* amorphous SiO$_2$/HfO$_2$ interface modified by an oxide layer of 75 at.% Zr and 25 at.% Sc on a cation basis: r2SCAN (remark: a learned potential made the glass) threshold voltage shift -0.095 V, thickness gain 2.51 angstrom, formation energy per cation from the crystalline oxide 0.353 eV